DFT results

1. a-InGaZnO (In:Ga:Zn = 1:1:4), nearest metal to an H on metal at interstitial H (charge -1): r²SCAN ΔSCF (remark: not checked against measurements; a learned potential made the glass; some sites include a lasting rearrangement of the glass; most sites probably have a lower form) 1σ spread of the Zn 2p core-level binding-energy shift over 17 sites where that atom is Zn 0.19 eV
2. amorphous In-Ga-Zn oxide (In:Ga:Zn = 1:1:2), nearest metal to an H on metal at an O vacancy holding two H (charge +2): HSE06 ΔSCF on r²SCAN geometries (remark: not checked against measurements; a learned potential made the glass; some sites include a lasting rearrangement of the glass) 1σ spread of the Zn 2p core-level binding-energy shift over 6 sites where that atom is Zn 0.21 eV